Calculated properties

formula & space group & system & theory & remark & formation energy [eV per atom] \\
\hline
As4 B1 Ga2 In1 & No. 8 & - & DFT-HSE06 & - & -0.18 \\
Cu8In & I4/mmm & - & DFT-r2SCAN & - & 0.02 \\
Al3 As1 Ga2 P1 Sb3 & No. 5 & - & MACE-MPA-0 (machine-learned potential) & - & -0.26 \\
Cr3 Rh7 & No. 12 & - & MACE-MPA-0 (machine-learned potential) & not the ground state & -0.10 \\
Pt2 S3 Se1 & No. 8 & sheet, 1 layer & optB88-vdW & doubtful: it includes the strain energy of another functional's geometry & -0.37 \\
MgSnGe2O6 & R3 & sheet, 1 layer & DFT (LDA) & - & -1.92 \\
Pt2 Se8 Sn1 V1 & No. 12 & - & BEEF-vdW & doubtful: it includes the strain energy of another functional's geometry & -0.37 \\
Hg2Zn3Se3Te2 & Cm & - & DFT-r2SCAN & - & -0.50 \\
LuScS2Br2 & Pmm2 & sheet, 1 layer & DFT-r2SCAN & doubtful: it includes the strain energy of another functional's geometry & -2.24 \\
BiS2 (bismuth disulfide) & No. 12 & - & r2SCAN+D3(BJ) & - & -0.43 \\
K2 P2 Rb2 Zn1 & No. 160 & - & DFT-PBEsol & - & -0.36 \\
MoTlOCl4 & C2 & sheet, 1 layer & DFT (LDA) & doubtful & -1.42 \\
Au1 Br5 K2 & No. 12 & - & DFT-r2SCAN & - & -1.22 \\
Cu1 Mg1 Zr4 & No. 123 & - & MACE-MPA-0 (machine-learned potential) & - & -0.07 \\
V3S2 & I4/mmm & - & MS-B86bl & doubtful: it includes the strain energy of another functional's geometry & -0.67 \\
Hf3Zr2CN4 & I4/mmm & - & PET-OMAD-S (machine-learned potential) & - & -1.79 \\